Calculated properties

With AM05, we obtain for Cs2 K1 Rb1 S1 Se1 (space group I212121, No. 24) (remark: doubtful: it includes the strain energy of another functional's geometry) a formation energy referenced to the P-4m2 phases of Cs2KRbS2 and Cs2KRbSe2 of 2.061 meV per atom.